First-principles data

Task: estimate the CCSD(T)//ωB97X-D3(BJ) result for gaseous Al(SiMe3)Cl2 (name: dichloro(trimethylsilyl)aluminium) (remark: not checked against measurements).
Answer: vertical ionisation energy (VIE) 9.48 eV, adiabatic ionization energy (AIE) 8.64 eV, vertical EA 0.13 eV, adiabatic electron affinity 0.99 eV and vertical detachment energy of the anion 1.94 eV

Task: estimate the PBE0-D3(BJ)//ωB97X-D3(BJ) result for gaseous BCl2(NHtBu) (name: (tert-butylamino)dichloroborane).
Answer: vertical ionisation energy (VIE) 9.58 eV

Q: What does r²SCAN-D4//ωB97X-D3(BJ) give for gaseous HfCl4(C2H4) (name: tetrachloro(ethylene)hafnium) (remark: not checked against measurements)?
A: The vertical ionisation energy (VIE) is 10.19 eV, the vertical EA is 0.85 eV, the adiabatic electron affinity is 2.06 eV and the vertical detachment energy of the anion is 3.28 eV.

Task: estimate the CCSD(T)//ωB97X-D3(BJ) result for gaseous InF3 (name: indium trifluoride) (remark: not checked against measurements).
Answer: vertical ionisation energy (VIE) 14.33 eV, adiabatic ionization energy (AIE) 13.24 eV, vertical EA 1.40 eV, adiabatic electron affinity 2.45 eV and vertical detachment energy of the anion 3.58 eV

Task: estimate the r²SCAN-D4//ωB97X-D3(BJ) result for gaseous BCl3(NH3) (name: amminetrichloroboron) (remark: not checked against measurements).
Answer: vertical ionisation energy (VIE) 9.89 eV and adiabatic ionization energy (AIE) 9.77 eV

Q: What does r²SCAN-D4//ωB97X-D3(BJ) give for gaseous InMe2(NCO) (name: (isocyanato)dimethylindium) (remark: not checked against measurements)?
A: The vertical ionisation energy (VIE) is 9.10 eV, the adiabatic ionization energy (AIE) is 8.70 eV, the adiabatic electron affinity is 1.05 eV and the vertical detachment energy of the anion is 1.90 eV.

Task: estimate the r²SCAN-D4//ωB97X-D3(BJ) result for gaseous InMe2(AsH3) (name: (arsine)dimethylindium) (remark: not checked against measurements).
Answer: vertical ionisation energy (VIE) 6.24 eV, adiabatic ionization energy (AIE) 5.38 eV, vertical EA 0.59 eV, adiabatic electron affinity 1.14 eV and vertical detachment energy of the anion 1.52 eV

Task: estimate the r²SCAN-D4//ωB97X-D3(BJ) result for gaseous SiBr(NMe2)3 (name: bromotris(dimethylamino)silane) (remark: not checked against measurements).
Answer: vertical ionisation energy (VIE) 7.56 eV and adiabatic ionization energy (AIE) 7.12 eV

Q: What does CCSD(T)//ωB97X-D3(BJ) give for gaseous BrNO (name: nitrosyl bromide) (remark: not checked against measurements)?
A: The vertical ionisation energy (VIE) is 10.59 eV, the adiabatic ionization energy (AIE) is 9.92 eV, the vertical EA is 1.23 eV and the EA (adiabatic, anion made up of loosely associated fragments) is 2.30 eV.

Task: estimate the CCSD(T)//ωB97X-D3(BJ) result for gaseous InF2I (name: difluoroiodoindium) (remark: not checked against measurements).
Answer: vertical ionisation energy (VIE) 10.67 eV, adiabatic ionization energy (AIE) 10.17 eV and adiabatic electron affinity 2.38 eV

Q: What does ωB97M-V//ωB97X-D3(BJ) give for gaseous GeH3(NEt2) (name: (diethylamino)germane) (remark: not checked against measurements)?
A: The vertical ionisation energy (VIE) is 8.05 eV and the adiabatic ionization energy (AIE) is 7.51 eV.

Q: What does r²SCAN-D4//ωB97X-D3(BJ) give for gaseous FeCl(CO)2 (name: dicarbonylchloroiron) (remark: not checked against measurements; a ground state's spin is unsure)?
A: The vertical ionisation energy (VIE) is 8.50 eV, the adiabatic ionization energy (AIE) is 8.26 eV, the vertical EA is 1.94 eV and the adiabatic electron affinity is 2.53 eV.